Computed values

DFT-r2SCAN gives Zn2As3Br (space group No. 15) (remark: without LO-TO splitting) an ω_max(Γ) of 270 cm^-1.
PET-MAD-S 1.6 (machine-learned potential) predicts that Cs3NaMoWO8 (space group No. 156) ((0001) in-plane biaxial strain of +1%, no out-of-plane cell relaxation) has an energy difference ΔE with respect to the unstrained lattice of 0.856 meV atom⁻¹ and a mean in-plane stress σ∥ (positive = tensile) of 0.653 GPa.
PET-OMAD-S+D3(BJ) (machine-learned potential) predicts that AuPS2 (space group No. 8) has an arithmetic mean of the Voigt and Reuss shear moduli of 25.77 GPa, an E_VRH of 65.99 GPa and a Poisson's ratio (Voigt–Reuss–Hill average) of 0.280.
DFT-HSE06 gives FrCu3S2 (space group No. 164) a calculated band gap of 2.76 eV.
PET-MAD-S 1.6 (machine-learned potential) gives Ba4SSe3 (space group No. 47) an arithmetic mean of the Voigt and Reuss shear moduli of 25.29 GPa, an E_VRH of 62.83 GPa, a Poisson's ratio (Voigt–Reuss–Hill average) of 0.242, a longitudinal sound speed in the polycrystalline material of 3.950 km s⁻¹, a transverse sound velocity vt of the polycrystalline aggregate of 2.304 km s⁻¹ and a Debye temperature (elastic) of 231.2 K.
DFT-HSE06 gives Ca2ScNbO6 (space group R-3) (on the lattice of Sr2ScNbO6) a frequency of the lowest Γ-point optical mode (negative values denote imaginary frequencies) of -67.35 cm^-1.
DFT-HSE06 predicts that LiBeSb (space group P4/nmm) has a calculated band gap of 0.00 eV.
r2SCAN+rVV10 gives PbSc2RuO6 (space group No. 146) a magnetization M of 0.20 μB/atom.